Computed values

## tetragonal ordered Hg0.75Zn0.25S [No. 121]
hybrid DFT (HSE06) results
calculated VBM–CBM gap: 1.01 eV

## hexagonal strontium rhodium silicide SrRh6Si4 [No. 187]
r2SCAN, from the optical spectrum results
intraband plasma frequency: 3.32 eV

## cubic Li4Mg3Bi intermetallic [No. 229]
r2SCAN+rVV10 results
atomic volume: 20.1 Å3/atom

## Ag2CdSiSeS3 [Cm]
Boltzmann equation in r2SCAN results
proportion of κL due to wave-like phonon tunnelling at 300 K (Boltzmann equation, r2SCAN): 23.75 %
ratio of largest to smallest principal lattice thermal conductivity at 300 K from the phonon Boltzmann equation at the r²SCAN level: 1.30
300 K lattice thermal conductivity (LTC) in the lowest-κ direction from r2SCAN Boltzmann transport calculations: 0.45 W/m-K
average phonon broadening relative to mode frequency at 300 K from the BTE with the r2SCAN functional: 6.41 %
BTE-calculated mean phonon thermal conductivity κph at 300 K using the r²SCAN functional: 0.53 W/m-K

## SrGe2O5 [Pbam]
hybrid DFT (HSE06) results
aa component of the lattice thermal conductivity tensor at 300 K (phonon Boltzmann equation, DFT-HSE06): 7.56 W/m-K
bb component of the lattice thermal conductivity tensor at 300 K (BTE with HSE06 force constants): 11.64 W/m-K
phonon thermal conductivity along c at 300 K from Boltzmann transport calculations with the HSE06 hybrid functional: 8.55 W/m-K
phonon mean free path at which the normalized cumulative κL reaches 0.5 (BTE with HSE06, T = 300 K): 74.3 nm
mean phonon thermal conductivity κph at 300 K for isotopically pure material (Boltzmann transport, HSE06): 9.40 W/m-K
four-phonon scattering fraction for heat-carrying phonons at 300 K (BTE, HSE06): 2.8 %

## monoclinic Sc3SiSe2 [No. 12], spin-orbit: if heavy
phonons alone in r2SCAN, at 300 K results
phonon-limited electrical resistivity at 300 K: 19.47 μΩ-cm
r2SCAN electron mean free path at 300 K, including any spin-orbit correction: 10.5 nm

## tetragonal iron aluminum boride Fe5Al2B [No. 140], (411) slab
DFT (r2SCAN) results
E_surf: 1.79 J/m^2

## rhombohedral InZnAsSe [No. 160]
DFT (r2SCAN) results
calculated VBM–CBM gap: 0.62 eV

## trigonal yttrium hafnium nitride YHf2N3 [No. 164], (10-12) slab
DFT (r2SCAN) results
E_surf: 1.54 J/m^2

## monoclinic lanthanum scandium telluride LaSc3Te6 [No. 11]
hybrid DFT (HSE06) results
calculated VBM–CBM gap: 0.53 eV

## orthorhombic lanthanum zinc oxide La2ZnO4 [No. 64]
r2SCAN+rVV10 results
bulk elastic modulus: 140 GPa

## tetragonal Y4GeSe3 [No. 139]
DFT (r2SCAN) results
net magnetization: 0.00 μ_B/atom

## chalcopyrite CaGeN2, (301) slab
r2SCAN+rVV10 results
remark: may be polar
E_surf: 1.86 J/m^2

## In4GeSb2Te [I-42m]
r2SCAN+rVV10 results
ρ_calc: 5.59 g/cm3
E_hull (compound itself excluded from the hull): 6 meV atom⁻¹
atomisation energy per atom: 3.03 eV/atom

## KCdScTe3 [Cmcm]
hybrid DFT (HSE06) results
calculated VBM–CBM gap: 1.76 eV

## hexagonal ZrAgZn intermetallic [No. 194], (10-13) slab
DFT (r2SCAN) results
E_surf: 1.49 J/m^2

## LiTaTeO6 [R3]
DFT (r2SCAN) results
atomic volume: 11.3 Å3/atom

## tetragonal silver gallium telluride [No. 122]
Boltzmann equation in r2SCAN results
proportion of κL due to wave-like phonon tunnelling at 300 K (Boltzmann equation, r2SCAN): 5.00 %
ratio of largest to smallest principal lattice thermal conductivity at 300 K from the phonon Boltzmann equation at the r²SCAN level: 1.02
300 K lattice thermal conductivity (LTC) in the lowest-κ direction from r2SCAN Boltzmann transport calculations: 1.69 W/m-K
average phonon broadening relative to mode frequency at 300 K from the BTE with the r2SCAN functional: 3.10 %
Tr(κL)/3 (r2SCAN, T = 300 K): 1.7 W/m-K
experiment: thermal conductivity 1 W/(m K) (chalcopyrite, 300 K)

## hexagonal CaCu3Ga2 intermetallic [No. 191], (11-21) slab
DFT (r2SCAN) results
E_surf: 1.04 J/m^2

## Ba3OTe [Pm-3m]
r2SCAN+rVV10 results
ρ_calc: 6.07 g/cm3
E_hull (compound itself excluded from the hull): 205 meV atom⁻¹
atomisation energy per atom: 4.22 eV/atom
total DOS at the Fermi energy: 0.69 per eV per atom

## rhombohedral antimony trisulfide [No. 166]
HSE06+D3 results
net magnetization: 0.00 μ_B/atom

## tetragonal silver mercury aluminum sulfide AgHg2AlS4 [No. 82], temperature: 300
DFT-PBEsol results
lattice thermal conductivity along the most conductive direction at 300 K from the Boltzmann transport equation with PBEsol: 0.69 W/m-K
orientation-averaged κph at 300 K with all elements monoisotopic, from PBEsol Boltzmann transport: 0.65 W/m-K
τ_4ph⁻¹/τ_tot⁻¹ of heat-carrying modes (300 K, BTE, PBEsol): 34.3 %
MFP above which phonons contribute half of κL at 300 K from the Boltzmann transport equation with PBEsol: 33.4 nm
a-axis lattice thermal conductivity at 300 K (BTE, PBEsol): 0.69 W/m-K
PBEsol phonon thermal conductivity in the b direction at 300 K from Boltzmann transport theory: 0.69 W/m-K

## nickel orthosilicate olivine
Boltzmann equation in r2SCAN+U results
remark: without scattering by spins
ratio of maximum to minimum directional lattice thermal conductivity at 300 K from the Boltzmann transport equation with r2SCAN+U: 1.79
lattice thermal conductivity κl along the lowest-conductivity direction, calculated with r²SCAN+U at 300 K: 8.70 W/m-K
directionally averaged κL at 300 K (BTE, r2SCAN+U): 12.43 W/m-K

## MgCoNi [Cmcm]
DFT-PBEsol results
phonon contribution to the resistivity at T = 300 K along the best-conducting axis: 11.77 μΩ-cm
average transport spin polarization P (phonon scattering only): 67 %
absolute value of the average spin polarisation of the phonon-limited current: 67 %
max. current spin polarization P_max over all directions (e–ph scattering only): 81 %